{"formula": "anatase TiO2", "sg": "I41/amd", "case": "Fe on Ti's site, net spin 5 μB at charge -1 and 4 μB at charge -2", "xc": "HISS", "remark": "such values missed their lab check", "vertical photoionisation energy for electron release from charge state -2 [eV]": 1.34}
{"formula": "(V_O + 2H) defect near the interface of orthorhombic Hf0.5Zr0.5O2(100) on an amorphous SiO2 layer", "case": "located 5.9 Å inside the orthorhombic Hf0.5Zr0.5O2 layer from interface 1", "xc": "HSE06 hybrid DFT", "remark": "one site in one model; the passivant doesn't stay bonded at the defect; this method missed its lab check", "one third of the trace of the 91Zr hyperfine tensor A, atom with the most spin, charge state +3 [MHz]": -127.9}